First-principles data

LDA predicts that LaTaO4 (lanthanum orthotantalate) [P2/c] has a mean bond length at the La site for 8-fold coordination of 2.468 Å.
PBEsol predicts that LaY3Sc4O12 [Pm] has a mean bond length at the La site for 8-fold coordination of 2.573 Å and a mean bond length at the Y site for 8-fold coordination of 2.477 Å.